Compound	Symmetry	Case	Functional	Remark	Result
the aqueous cleavage of the Sn-O bond of Sn(OH)3-OIn(OH)2(H2O) (a cluster model of an oxide of In, Ga, Zn or Sn, such as IGZO or ITO) by HCl	-	3 further explicit waters, etchant at 1 mol/L, its parts already together, a path on which the metal first binds the new group	ωB97M-V/C-PCM//B3LYP-D4	this method missed its lab check; the metal has fewer neighbors than in many solids, so may react far more easily than its film; the metal may hold too few waters; ωB97M-V's barriers on metals are below measured ones; forms with a further bridge, which can be much lower, were left out	Gibbs energy barrier at 25 °C (largest rise from the reactants or any minimum reached first) 75.3 kJ/mol; log10 of the Eyring rate per bond in s⁻¹ (25 °C, 1 mol/L of preassociated etchant) -0.4
germanium-I	-	substitutional C atom complexed with a substitutional As atom, at the measured lattice, charge -1, atom: Ge with 1 C at 1.95 Å and 3 Ge at 2.44 to 2.51 Å, 1.9 Å from the defect	PBEsol ΔSCF on r²SCAN geometries	such values missed their lab check; one k-point can split like atoms by about 0.3 eV	core-level Ge 2p binding-energy shift (relative to the perfect crystal) -0.09 eV
β-Si<sub>3</sub>N<sub>4</sub>(0001) with 6.0 × 10¹⁴ cm⁻² OH and 6.0 × 10¹⁴ cm⁻² NH	-	tetrakis(dimethylamido)molybdenum adsorbed, 1.50 nm² supercell	transition-state theory on ωB97M-V//r²SCAN+rVV10	not checked against measurements; the slab has a lower form	Arrhenius activation energy of molecular desorption (250 °C) 0.79 eV; log10 of the rate constant of molecular desorption in s⁻¹ (150 °C) 8.3; log10 of the rate constant of molecular desorption in s⁻¹ (250 °C) 10.2; log10 of the rate constant of molecular desorption in s⁻¹ (350 °C) 11.4; log10 of the rate constant of molecular desorption in s⁻¹ (450 °C) 12.2
gas-phase reaction TiCl2(NMe2)2 → TiCl(NMe2)2 + Cl	-	-	r²SCAN-D4//PBE0-D3(BJ)	-	bond dissociation enthalpy at 298 K 461.6 kJ/mol
zirconium nitride (ZrN)	#225	interstitial F diffusion	DFT (r2SCAN)	not checked against measurements	migration barrier for diffusion in three dimensions (without zero-point energy) 1.79 eV; migration barrier for diffusion in three dimensions (with zero-point energy) 1.76 eV
amorphous MoO<sub>3</sub> slab with a surface OH density of 4.1 per nm², modeling the native oxide on molybdenum	-	reaction O-[C6H11]* + MoCl5 → O-MoCl4* + [C6H11]Cl at a full inhibitor layer of 3-hexyne (bound by hexyne + H* → C6H11*; 2.7 per nm²), less one molecule per cell,, 1.46 nm² slab cell, gas phase at 10 Pa	transition-state theory on HSE06-D3(BJ)//r²SCAN+rVV10	not checked against measurements; from a constrained structure, not a true saddle; one patch of a glass that a learned potential made; with estimated vibrations	log10 of the rate constant of the reaction from the adsorbed state in s⁻¹ (400 °C) 0.4
low quartz (silica)	-	interstitial H complexed with a C dopant on a Si site, charge 0, spin 1/2, about C1 symmetry, nucleus: O with 1 C at 1.33 Å and 1 Si at 1.60 Å, 1.33 Å from the atom with the most spin	r²SCAN on HSE06 geometries	this charge is never the stable one	quadrupole coupling eQVzz/h of ¹⁷O -10.2 MHz; net spin on the atom (in its Voronoi cell) 0.087 electrons
wurtzite ZnO	P63mc	Mn on Zn's site, charge +1, spin 2, about Cs symmetry, nucleus: Zn with 4 O at 1.95 to 2.02 Å, 3.26 Å from the atom with the most spin, mean of 2 alike	DD-PBE0 on HSE06 geometries	-	quadrupole coupling eQVzz/h of ⁶⁷Zn 10.5 MHz; net spin on the atom (in its Voronoi cell) 0.005 electrons
RuO<sub>4</sub> + 4/5 Si<sub>2</sub>H<sub>6</sub> → Ru + 8/5 SiO + 12/5 H<sub>2</sub>O (solid Ru, all other species gaseous)	-	-	r²SCAN+rVV10//rev-vdW-DF2	this method missed its lab check, putting depositions too far uphill	electronic reaction energy -4.48 eV; reaction free energy with each gas at 1 bar (200 °C) -5.73 eV; reaction free energy with each gas at 1 bar (300 °C) -6.05 eV; reaction free energy with each gas at 1 bar (400 °C) -6.36 eV
gaseous HNiPr2	-	name: diisopropylamine	binary-encounter-Bethe (BEB) theory on Hartree-Fock orbitals with an ωB97M-V threshold	not checked against measurements	electron energy at the peak of the ionization cross section 76 eV
amorphous Al<sub>2</sub>O<sub>3</sub> surface with an F coverage of 7.2 nm⁻²	-	ligand transfer F* + SiCl4 → Cl* + SiFCl3, which hands Cl to a top Al atom (originally bonded to 2 O and 2 F), 1.11 nm² surface cell	r²SCAN+rVV10	this method missed its lab check on barriers; one patch of a glass that a learned potential made; the surface is metastable, as it has a lower form	activation barrier (from the adsorbed state) 0.65 eV; transition-state energy (relative to the separated reactants) 0.12 eV; reverse barrier (from the adsorbed products) 0.78 eV; overall barrier (largest rise from any state to a later one, desorption included) 0.65 eV
bare (110) face of NiAl	-	Cl atom (bonded to In, and to Al of the surface; one of 2 alike) of intact adsorbed InCl3, adsorbed at a surface density of 1.08 × 10¹⁴ per cm²	PBEsol ΔSCF on r²SCAN+rVV10 geometries	its lab check passed, but had no case like this	core-level Cl 2p3/2 binding energy (from the Fermi level, calibrated to one measured line) 198.34 eV
wurtzite GaN	P63mc	Cr on Ga's site, in the growth that favours it most, with chemical potentials relative to the elements of -0.72 eV for Cr and -0.27 eV for Ga	r²SCAN with HSE06 band edges	not checked against measurements	formation energy with Fermi level at valence band top (charge +2) -0.92 eV; formation energy with Fermi level at valence band top (charge +1) -0.63 eV; formation energy with Fermi level at valence band top (charge 0) 1.75 eV; formation energy with Fermi level at valence band top (charge -1) 5.04 eV; formation energy with Fermi level in mid gap 0.98 eV
monoclinic gallium(III) oxide	-	Mn dopant on a Ga site, at the Ga site with 6 O neighbors (average distance 2.00 Å), spin moment 3 μB in the +1 charge state and 4 μB in the 0 charge state	DD-r²SCAN	such values missed their lab check	emission width at 0 K (electron capture at charge +1) 0.65 eV
distorted cubic TaN(100) without adsorbates	-	N atom (bonded to 2 H, and to 2 Ta of the surface) of intact adsorbed NH2, adsorbed at a surface density of 0.65 × 10¹⁴ per cm²	r²SCAN+rVV10	the thin slab distorts; the surface is metastable, as it has a lower form	bond length N-H 1.01 Å; bond length N-Ta (to the surface) 2.26 Å; height above the adsorbate-free surface's top heavy atom 1.3 Å
O vacancy near the interface of amorphous Al<sub>2</sub>O<sub>3</sub> on bixbyite In<sub>2</sub>O<sub>3</sub>(001)	-	2.4 Å into the bixbyite In2O3 from interface 1, total charge +2, reaction: H in the O vacancy + H on a nearby anion → the vacancy + H2	HISS	one path at one site in one model; the reactants have a lower arrangement; not checked against measurements	forward barrier 0.84 eV; reaction energy (final less initial state) 0.60 eV
bare rutile TiO2(110)	-	ordered monolayer of the phosphonic acid C12H27O3P (R-PO(OH)2 → RPO3H* + H*, R = dodecyl, H* on a surface anion), 2.61 molecules per nm², 1 per cell	BEEF-vdW on rev-vdW-DF2 geometries	this kind of calculation missed its lab check; sensitive to the slab's thickness; such changes were mostly too negative	change in work function on coating (the step in the vacuum level, with no band bending) -1.09 eV
the gas-phase dissociative ionization e⁻ + SiH(NH2)2 → Si(NH2)2 + H⁺ + 2 e⁻	-	-	CCSD(T)//ωB97X-D3(BJ)	not checked against measurements	thermochemical threshold energy at 0 K 15.28 eV
W at the coincidence interface of Ru(0001) with two sheets of graphene	-	one solute atom per 0.82 nm², matched at 13:16 surface cells, rotated by 13.9°, graphene strained by -1% and -1%	RPBE+D4	the same calculation in r2SCAN missed its lab check; an idealized interface, with no sites tried inside the graphene	Rice-Wang change in the work of separation per solute atom (negative if embrittling) (solute on the Ru fracture surface) 0.12 eV
reaction Mo(HN(CH3)2)N* → MoN* + HN(CH3)2* on Mo/N-terminated β-Mo2N(001)	-	-	RPBE//rev-vdW-DF2	this method puts whole depositions too far uphill; the program warned about an electronic state	reaction energy (each species adsorbed separately) 0.54 eV
amorphous In-Zn mixed oxide with a molar In-to-Zn ratio of 1:2	-	O vacancy (charge +1; the missing O was bonded to 2 In and 1 Zn; nearest metals Zn at 1.7 Å, In at 2.1 Å, In at 2.1 Å, Zn at 2.9 Å and Zn at 3.2 Å)	LAK on r²SCAN geometries	not checked against measurements; a learned potential made the glass; this form is never the stable one in HSE06	standard deviation of the whole ESR pattern from In, Ga and H hyperfine splittings 63.9 mT; standard deviation of the whole ESR pattern from In, Ga and H hyperfine splittings (without the nucleus that adds most) 8.8 mT; participation ratio of the spin (as a share of a cell of about 160 atoms) 0.091
hafnon (hafnium silicate)	-	N dopant on an O site, charge +2, spin 1/2, about C1 symmetry, nucleus: Hf with 8 O at 2.03 to 2.49 Å, 3.4 Å from the atom with the most spin	hybrid DFT (HSE06)	a lower, rearranged state exists	net spin on the atom (in its Voronoi cell) 0.004 electrons; net p spin on the atom (in its PAW sphere) 0.001 electrons; net d spin on the atom (in its PAW sphere) 0.003 electrons
gas-phase reaction YI3 + NH3 → YI2(NH2) + HI	-	-	PBE0-D3(BJ)	not checked against measurements	reaction enthalpy at 298 K 100.4 kJ/mol; reaction entropy at 298 K and 1 bar 12 J/(mol K)
Cu substituting for Mo at the (112)[1-10] symmetric tilt grain boundary in C11b MoSi2	-	1.22 solute atoms per nm²	r²SCAN + Landauer transport	this method missed its lab check on pure metals' clean boundaries; the functionals differ widely on the added resistance; may not be converged; sensitive to the cell, as the crystal has few channels	specific resistance added to the clean boundary's -2.4 fΩ m²; specific resistance 12.5 fΩ m²; mean electron reflection probability 61.8 %; Landauer conductance per area 0.04952 ×10¹⁵ S/m²